DFT results

Task: estimate the harmonic transition-state theory on r2SCAN+rVV10//rev-vdW-DF2 result for the reaction Co(CO)4* → Co(CO)3* + CO* on Si-terminated CoSi2(111) precovered with 5.4 CH3 per nm² (1.12 nm² cell) (remark: the same calculation in rev-vdW-DF2 missed its lab check on clean surfaces' barriers; the surface itself rearranges; any barrier to entering the layer is left out; only an estimate, as no saddle converged; may be too fast, as any rise to the separated fragments isn't counted).
Answer: log10 of the reaction probability per collision from the gas (300 °C, if the layer doesn't block it) 0.0

Q: What does harmonic transition-state theory on RPBE//rev-vdW-DF2 give for Ir(CH2CHCH2)3* dissociation to Ir(CH2CHCH2)2(CH2CHCH)* + H* on NH/Ir(111) with 3.7 NH species/nm² (lateral cell area: 1.61 nm²) (remark: counts from the reactant's rearranged layer; the top may be too high, as its layer is in a higher form than the reactant's; the search may have missed a lower arrangement of the layer; the barrier may be far too high, as the top wasn't joined to the reactant; the barrier may be too low, as DFT didn't follow the whole path; any barrier to entering the layer is left out; no saddle, as the path falls straight to the products; may be too fast, as any rise to the separated fragments isn't counted)?
A: The log10 of the reaction probability per collision from the gas (300 °C, if the layer doesn't block it) is -25.0.

Task: estimate the harmonic transition-state theory on r2SCAN+rVV10//rev-vdW-DF2 result for the reaction Cu(Me-amd)* → Cu* + Me-amd* on Al-terminated θ-CuAl2(001) precovered with 2.2 Me-amd per nm² (1.83 nm² cell, Me-amd: N,N'-dimethylacetamidinate) (remark: the same calculation in rev-vdW-DF2 missed its lab check on clean surfaces' barriers; the layer has a lower arrangement that the search missed; the saddle has no imaginary mode on a rigid slab; the surface itself rearranges; any barrier to entering the layer is left out; may be too fast, as any rise to the separated fragments isn't counted).
Answer: log10 of the reaction probability per collision from the gas (300 °C, if the layer doesn't block it) 0.0

Q: What does harmonic transition-state theory on rev-vdW-DF2 give for the reaction N2H4* → NH2NH* + H* on Ru(0001) precovered with 1.3 hfac per nm² (1.59 nm² cell, hfac: hexafluoroacetylacetonate) (remark: this method missed its lab check on clean surfaces' barriers; any barrier to entering the layer is left out)?
A: The log10 of the reaction probability per collision from the gas (300 °C, if the layer doesn't block it) is 0.0.

Task: estimate the harmonic transition-state theory on rev-vdW-DF2 result for Rh(acac)(CO)2_ad → Rh(CH3C(O)CHC(CH2)O)(CO)2_ad + H_ad on rhodium (211) bearing 5.6 preadsorbed Al per nm² (1.78 nm² cell, acac: acetylacetonate) (remark: this method missed its lab check on clean surfaces' barriers; may be too fast, as any rise to the separated fragments isn't counted).
Answer: log10 of the reaction probability per collision from the gas (300 °C) 0.0

Task: estimate the harmonic transition-state theory on r2SCAN+rVV10//rev-vdW-DF2 result for the formation of CH2OH* and H* from CH3OH* on the Mo(110) slab with EtCp preadsorbed at a surface density of 2.3 nm⁻² (lateral cell area: 1.75 nm²) (remark: the same calculation in rev-vdW-DF2 missed its lab check on clean surfaces' barriers; any barrier to entering the layer is left out).
Answer: log10 of the reaction probability per collision from the gas (300 °C, if the layer doesn't block it) -5.3

Q: What does harmonic transition-state theory on optB88-vdW//rev-vdW-DF2 give for the reaction Si2Cl6* → 2 SiCl3* on Si-terminated PtSi(011) (axes b < a < c) precovered with 5.7 Cl per nm² (1.58 nm² cell) (remark: the same calculation in rev-vdW-DF2 missed its lab check on clean surfaces' barriers; the layer rearranges into a higher form than its reference, and a lower one may exist; a lower path, on which other bonds change too, may exist; may be too fast, as any rise to the separated fragments isn't counted)?
A: The log10 of the reaction probability per collision from the gas (300 °C, if the layer doesn't block it) is -34.3.

Q: What does harmonic transition-state theory on rev-vdW-DF2 give for the reaction SiH2Cl2* → SiHCl2* + H* on Co/Si-terminated CoSi(100) precovered with 2.6 acac per nm² (1.56 nm² cell, acac: acetylacetonate) (remark: this method missed its lab check on clean surfaces' barriers; any barrier to entering the layer is left out)?
A: The log10 of the reaction probability per collision from the gas (300 °C, if the layer doesn't block it) is -2.1.

Q: What does harmonic transition-state theory on r2SCAN+rVV10//rev-vdW-DF2 give for SiH2Cl2(ads) → SiHCl2(ads) + H(ads) on WSi2(112) (tetragonal, Si termination, O precoverage 14.5 nm⁻²) (lateral cell area: 1.24 nm²) (remark: the same calculation in rev-vdW-DF2 missed its lab check on clean surfaces' barriers; the layer has a lower arrangement that the search missed; the barrier may be too high, as the path starts above the reactants' lowest state; the surface itself rearranges; the layer rearranges into a higher form than its reference, and a lower one may exist; may include a further rebuilding of the surface)?
A: The log10 of the reaction probability per collision from the gas (300 °C, if the layer doesn't block it) is -23.7.

Q: What does harmonic transition-state theory on r2SCAN+rVV10//rev-vdW-DF2 give for the elementary step SiH3N(CH3)2* → SiH2N(CH3)2* + H* on NiSi(111) (Ni/Si termination, PF3 precoverage 2.6 nm⁻²) (lateral cell area: 1.16 nm²) (remark: the same calculation in rev-vdW-DF2 missed its lab check on clean surfaces' barriers; the saddle has no imaginary mode on a rigid slab; the layer rearranges into a higher form than its reference, and a lower one may exist; may be too fast, as any rise to the separated fragments isn't counted)?
A: The log10 of the reaction probability per collision from the gas (300 °C, if the layer doesn't block it) is 0.0.

Q: What does harmonic transition-state theory on rev-vdW-DF2 give for Ni(N,N'-diisopropylacetamidinate)2* → Ni(CH3CH(CH2)NC(CH3)NCH(CH3)CH3)(N,N'-diisopropylacetamidinate)* + H* on Al/Ni-terminated NiAl(110) precovered with 2.4 CH3 per nm² (1.64 nm² cell, iPr-amd: N,N'-diisopropylacetamidinate) (remark: this method missed its lab check on clean surfaces' barriers; any barrier to entering the layer is left out; DFT didn't follow the whole path; may be too fast, as any rise to the separated fragments isn't counted)?
A: The log10 of the reaction probability per collision from the gas (300 °C, if the layer doesn't block it) is 0.0.

Q: What does harmonic transition-state theory on rev-vdW-DF2 give for the reaction AlH3(N(CH3)3)* → AlH3* + N(CH3)3* on Al/Sc-terminated Al3Sc(111) precovered with 2.5 Me-amd per nm² (2.03 nm² cell, Me-amd: N,N'-dimethylacetamidinate) (remark: this method missed its lab check on clean surfaces' barriers; the layer rearranges into a higher form than its reference, and a lower one may exist; only an estimate, as no saddle converged; may be too fast, as any rise to the separated fragments isn't counted)?
A: The log10 of the reaction probability per collision from the gas (300 °C, if the layer doesn't block it) is 0.0.

Q: What does harmonic transition-state theory on rev-vdW-DF2 give for the reaction Al(C2H5)3* → Al(C2H5)2* + C2H5* on Al/Co-terminated CoAl(110) precovered with 17.6 Co per nm² (0.91 nm² cell) (remark: this method missed its lab check on clean surfaces' barriers; the barrier may be far too high, as the path may not begin at the reactant's lowest pose; the barrier may be far too high, as the top wasn't joined to the reactant; the barrier may be too low, as DFT didn't follow the whole path; no saddle, as the path falls straight to the products; may be too fast, as any rise to the separated fragments isn't counted)?
A: The log10 of the reaction probability per collision from the gas (300 °C) is 0.0.

Q: What does harmonic transition-state theory on optB88-vdW//rev-vdW-DF2 give for the reaction Ru(acac)2(CO)2* → Ru(acac)(CO)2* + acac* on Al-terminated RuAl(100) precovered with 11.2 H per nm² (1.61 nm² cell, acac: acetylacetonate) (remark: the same calculation in rev-vdW-DF2 missed its lab check on clean surfaces' barriers; any barrier to entering the layer is left out; the saddle is mainly another motion than the bond's breaking; may be too fast, as any rise to the separated fragments isn't counted)?
A: The log10 of the reaction probability per collision from the gas (300 °C, if the layer doesn't block it) is 0.0.

Task: estimate the harmonic transition-state theory on optB88-vdW//rev-vdW-DF2 result for the dissociation of Ti(CH3)Cl3* into Ti(CH3)Cl2* and Cl* on the Si-terminated C54 TiSi2(111) surface precovered with 17.6 H atoms/nm² (lateral cell area: 1.36 nm²) (remark: the same calculation in rev-vdW-DF2 missed its lab check on clean surfaces' barriers; the layer has a lower arrangement that the search missed; the barrier may be far too high, as the path may not begin at the reactant's lowest pose; the saddle has no imaginary mode on a rigid slab; the surface itself rearranges; the search may have missed a lower arrangement of the layer; may include a further rebuilding of the surface; may be too fast, as any rise to the separated fragments isn't counted).
Answer: log10 of the reaction probability per collision from the gas (300 °C, if the layer doesn't block it) -7.9

Q: What does harmonic transition-state theory on RPBE//rev-vdW-DF2 give for the reaction SiH3CH3* → CH3* + SiH3* on Ru/Si-terminated CsCl-type RuSi(110) precovered with 8.2 CH3 per nm² (lateral cell area: 0.97 nm²) (remark: the saddle has no imaginary mode on a rigid slab; the surface itself rearranges; the layer rearranges into a higher form than its reference, and a lower one may exist; the saddle is mainly another motion than the bond's breaking)?
A: The log10 of the reaction probability per collision from the gas (300 °C, if the layer doesn't block it) is -36.4.

Task: estimate the harmonic transition-state theory on r2SCAN+rVV10//rev-vdW-DF2 result for the reaction Ti(CH3)Cl3* → TiCl3* + CH3* on Al-terminated γ-TiAl(110) precovered with 8.8 Cl per nm² (lateral cell area: 1.37 nm²) (remark: the same calculation in rev-vdW-DF2 missed its lab check on clean surfaces' barriers; the layer has a lower arrangement that the search missed; the surface itself rearranges; counts from the reactant's rearranged layer; the top may be too high, as its layer is in a higher form than the reactant's; the search may have missed a lower arrangement of the layer; may include a further rebuilding of the surface; the layer is metastable; no saddle, and the path may rise further; the slab's lower magnetic state isn't used; may be too fast, as any rise to the separated fragments isn't counted).
Answer: log10 of the reaction probability per collision from the gas (300 °C, if the layer doesn't block it) -18.1

Task: estimate the harmonic transition-state theory on r2SCAN+rVV10//rev-vdW-DF2 result for IrF6* scission to IrF5* + F* on Si-terminated IrSi (011) (axis convention b < a < c) precovered by 7.6 Cl nm⁻² (lateral cell area: 1.57 nm²) (remark: the same calculation in rev-vdW-DF2 missed its lab check on clean surfaces' barriers; the barrier may be too high, as the path starts above the reactants' lowest state; the layer rearranges into a higher form than its reference, and a lower one may exist; any barrier to entering the layer is left out; the saddle is mainly another motion than the bond's breaking; may be too fast, as any rise to the separated fragments isn't counted).
Answer: log10 of the reaction probability per collision from the gas (300 °C, if the layer doesn't block it) 0.0